First-principles data

Calculations on one impact of a neutral 5 eV Cl atom on amorphous SiO2 with 1.4 free OH per nm² (incident along the normal, aimed at a point 0.1 Å from the highest Si atom, on a line that passes 1.28 Å from O at the top and 1.96 Å from H 0.1 Å above the top, slab at 0 K, depths below the host's highest atom, negative above it) with r²SCAN molecular dynamics (remark: one trajectory, not a mean; a learned potential made the glass) yield a depth of the impinging particle after 1.3 fs of simulation time of -3.09 Å, a depth of the impinging particle after 13.3 fs of simulation time of -2.45 Å, a depth of the impinging particle after 25.3 fs of simulation time of -1.81 Å, a depth of the impinging particle after 38.8 fs of simulation time of -1.20 Å, a depth of the impinging particle after 50.8 fs of simulation time of -0.90 Å and a depth of the impinging particle after 77.8 fs of simulation time of -1.07 Å.

With r²SCAN molecular dynamics, we obtain for one impact of a neutral 25 eV O atom on NH2- and NH-terminated a-Si3N4 (rearranged structure) (incident at 90° to the surface plane, undeflected path 1.12 Å from N and 0.41 Å from Si, respectively 4.2 and 5.2 Å beneath the highest host atom, depth positive below that atom, target temperature 0 K) (remark: one trajectory, not a mean; a learned potential made the glass) a depth of the impinging particle after 245.6 fs of simulation time of 4.13 Å.

Calculations on one impact of a neutral 5 eV Cl atom on (100)-oriented Si slab with a 2×1 reconstruction and every dimer atom singly terminated by Br (incident along the surface normal, aim point 0.1 Å from the topmost Si, trajectory 0.77 Å from Br (2.1 Å above the top) and 0.10 Å from a top Si, T = 0 K, depth measured down from the topmost host atom (negative above)) with r²SCAN molecular dynamics (remark: one trajectory, not a mean) yield a depth of the impinging particle after 78.4 fs of simulation time of -3.74 Å, a depth of the impinging particle after 98.9 fs of simulation time of -3.99 Å, a depth of the impinging particle after 119.8 fs of simulation time of -4.29 Å, a depth of the impinging particle after 140.8 fs of simulation time of -4.60 Å, a depth of the impinging particle after 182.8 fs of simulation time of -5.22 Å and a depth of the impinging particle after 203.8 fs of simulation time of -5.51 Å.

Calculations on one impact of a neutral 25 eV Ar atom on bare amorphous Al2O3 (normal incidence, aim offset 0.1 Å from the highest Al atom, miss distances 0.10 Å from Al 0.5 Å under the top and 1.69 Å from O at the top, slab 0 K, depth below the host's highest atom, negative above) with r²SCAN molecular dynamics (remark: one trajectory, not a mean; a learned potential made the glass) yield a depth of the impinging particle after 1.2 fs of simulation time of -3.37 Å, a depth of the impinging particle after 7.1 fs of simulation time of -2.72 Å, a depth of the impinging particle after 13 fs of simulation time of -2.07 Å, a depth of the impinging particle after 19 fs of simulation time of -1.42 Å, a depth of the impinging particle after 25.9 fs of simulation time of -0.83 Å and a depth of the impinging particle after 27.4 fs of simulation time of -0.76 Å.

With r²SCAN molecular dynamics, we obtain for one impact of a neutral 50 eV Ar atom on half-monolayer O on Mo(110), (2×1) structure with O in threefold-coordinated hollow sites (along the normal, aimed 0.1 Å from the highest Mo atom, closest distance of the line 1.77 Å to O 1.1 Å above the top and 1.78 Å to O 1.1 Å above the top, with the slab at 0 K, depths taken from the host's highest atom, positive beneath, negative above) (remark: one trajectory, not a mean) a depth of the impinging particle after 0.8 fs of simulation time of -4.19 Å, a depth of the impinging particle after 5 fs of simulation time of -3.54 Å, a depth of the impinging particle after 9.2 fs of simulation time of -2.89 Å, a depth of the impinging particle after 13.5 fs of simulation time of -2.24 Å, a depth of the impinging particle after 18 fs of simulation time of -1.60 Å and a depth of the impinging particle after 21.3 fs of simulation time of -1.28 Å.

With r²SCAN molecular dynamics, we obtain for one impact of a neutral 25 eV Ar atom on hydroxylated monoclinic HfO2(-111), with 2.3 terminal OH, 2.3 bridging OH and 2.3 H2O per nm² (incident along the normal, aimed at a point 0.1 Å from the highest Hf atom, on a line that passes 1.78 Å from O 1.0 Å below the top and 0.10 Å from Hf 2.1 Å below the top, slab at 0 K, depths below the host's highest atom, negative above it) (remark: one trajectory, not a mean) a depth of the impinging particle after 1.2 fs of simulation time of -2.30 Å, a depth of the impinging particle after 7.1 fs of simulation time of -1.65 Å, a depth of the impinging particle after 13 fs of simulation time of -1.01 Å, a depth of the impinging particle after 18.9 fs of simulation time of -0.36 Å, a depth of the impinging particle after 26.2 fs of simulation time of 0.35 Å and a depth of the impinging particle after 30.3 fs of simulation time of 0.57 Å.

With r²SCAN molecular dynamics, we obtain for one impact of a neutral 25 eV He atom on clean (100) surface of tungsten (normal impact, aim point at in-plane distances of 1.45 and 1.70 Å from two outermost-layer W atoms, sample at 0 K, depths referenced to the topmost host atom, negative outward) (remark: one trajectory, not a mean) a depth of the impinging particle after 13.1 fs of simulation time of 0.76 Å, a depth of the impinging particle after 31.6 fs of simulation time of 2.18 Å, a depth of the impinging particle after 49.7 fs of simulation time of 2.25 Å, a depth of the impinging particle after 67.6 fs of simulation time of -0.20 Å and a depth of the impinging particle after 82.5 fs of simulation time of -3.97 Å.

With r²SCAN molecular dynamics, we obtain for one impact of a neutral 50 eV Ar atom on clean (0001) surface of ruthenium (θ = 0° from the surface normal, impact parameter b = 0.77 Å (Ru, top layer) and 1.30 Å (Ru, depth 2.0 Å), T_slab = 0 K, depth = 0 at the topmost host atom, negative above) (remark: one trajectory, not a mean) a depth of the impinging particle after 24.4 fs of simulation time of -0.84 Å, a depth of the impinging particle after 31.5 fs of simulation time of -0.73 Å, a depth of the impinging particle after 48.6 fs of simulation time of -1.47 Å, a depth of the impinging particle after 63.4 fs of simulation time of -2.54 Å, a depth of the impinging particle after 70.6 fs of simulation time of -3.09 Å and a depth of the impinging particle after 85 fs of simulation time of -4.17 Å.